DFT results

At the DFT-PBEsol level, CaSc2Cu3 in P4/mmm, tetragonal shows a bulk modulus K of 73 GPa.

At the MACE-MPA-0 (machine-learned potential) level, HfRhCo4 in F-43m shows a bulk modulus K of 195 GPa.

At the PET-MAD-S 1.6 (machine-learned potential) level, BAl3P3Sb in Pmm2, orthorhombic shows a bulk modulus K of 83 GPa.

At the SevenNet-0 (machine-learned potential) level, Mg2YCu2 in I4/mmm, tetragonal shows a bulk modulus K of 56 GPa.

According to PET-OMat-S (machine-learned potential), Co2NiMgN in P4/mmm, tetragonal has a bulk modulus K of 155 GPa.

At the PET-MAD-S 1.6 (machine-learned potential) level, Au5In in P-62m shows a bulk modulus K of 108 GPa.

At the PET-OMat-S (machine-learned potential) level, In2Ga3BSb6 in Pmm2 shows a bulk modulus K of 46 GPa.

At the PET-OMAD-S (machine-learned potential) level, Sc2SiS in R-3m shows a bulk modulus K of 82 GPa.

According to DFT-PBEsol, Cd6ZnSe3Te4 in R3m, rhombohedral has a bulk modulus K of 46 GPa.

At the MACE-MPA-0 (machine-learned potential) level, SrGa2O4 in C2, monoclinic shows a bulk modulus K of 60 GPa.

According to DFT-PBEsol, PdNi2AgIn2 in Cmmm, orthorhombic has a bulk modulus K of 116 GPa.

At the DFT-PBEsol level, Sr2CaBN3 in P4/mmm, tetragonal shows a bulk modulus K of 76 GPa.

At the PET-MAD-S 1.6 (machine-learned potential) level, GaNbO4 in Pnc2, orthorhombic shows a bulk modulus K of 194 GPa.

According to MACE-MPA-0 (machine-learned potential), Pb2AlNbO6 in P4/mmm, tetragonal has a bulk modulus K of 166 GPa.

According to DFT (LDA), ZnCdHg2SeTe3 in Pmm2, orthorhombic has a bulk modulus K of 50 GPa.

According to PET-MAD-S 1.6 (machine-learned potential), CaAl3Au4 in P4/mmm, tetragonal has a bulk modulus K of 96 GPa.

At the rVV10 level, Mo4S2Se5Te in P3m1 shows a bulk modulus K of 47 GPa.

At the DFT-PBEsol level, Y3Au2 in Cmmm, orthorhombic shows a bulk modulus K of 63 GPa.

At the DFT-HSE06 level, WSiGe in P3_212, trigonal shows a bulk modulus K of 222 GPa.

At the PET-OMAD-S (machine-learned potential) level, Be2SbN3 in Cmc2_1, orthorhombic shows a bulk modulus K of 170 GPa.

At the SevenNet-l3i5 (machine-learned potential) level, Mg2ZnCdPt2O8 in Imm2, orthorhombic shows a bulk modulus K of 131 GPa.

At the DFT-PBEsol level, MoTi3C2Si2 in Pmm2 shows a bulk modulus K of 169 GPa.

In the lab, CaWO4 (scheelite, I41/a) shows a bulk modulus of 76.5 GPa (single crystal, 298 K, adiabatic). According to PET-OMAD-S (machine-learned potential), CaWO4 in P2/c, monoclinic has a bulk modulus K of 80 GPa.

According to SevenNet-0 (machine-learned potential), Li2BiSbS4 in P2/m, monoclinic has a bulk modulus K of 41 GPa.

According to DFT (LDA), Rb4H3I in Pm-3m, cubic has a bulk modulus K of 14 GPa.

At the DFT (LDA) level, Cs2RbKI4 in Cmmm, orthorhombic shows a bulk modulus K of 19 GPa.

According to DFT-r2SCAN, Cd2Si2Bi3Sb in C2, monoclinic has a bulk modulus K of 43 GPa.

According to DFT-HSE06, Pt5Pb in Cmmm, orthorhombic has a bulk modulus K of 215 GPa.

At the PBEsol+D3(BJ) level, Li2CaTiO4 in I-42m, tetragonal shows a bulk modulus K of 94 GPa.

At the DFT-PBEsol level, Ru2Ni2Co in Immm shows a bulk modulus K of 278 GPa.

According to DFT-HSE06, ZrAgAu4 in F-43m, cubic has a bulk modulus K of 141 GPa.

At the DFT-PBEsol level, LaAuS2 in C2/m, monoclinic shows a bulk modulus K of 40 GPa.